Calculated properties

corundum-type Ga2O3, C-for-O substitution (C_O) / HSE06 / nearest-neighbour distance dNN of C (neighbour: O), charge +6 1.27 Å / off-center displacement of C (charge state +6) 1.33 Å